{"compound": "low-density a-InGaZnO₄ (ρ = 4.75 g/cm³)", "system": "O atom (bonded to 3 In and 1 Zn; 3.17 Å from the defect) at interstitial H (charge +1; as a hydroxyl; nearest metals Zn at 2.5 Å, Ga at 2.6 Å, Zn at 2.6 Å, In at 2.6 Å and In at 2.8 Å)", "method": "HSE06 on r2SCAN geometries", "remark": "such values missed their lab check; a learned potential made the glass", "C_Q(¹⁷O) [MHz]": -1.00}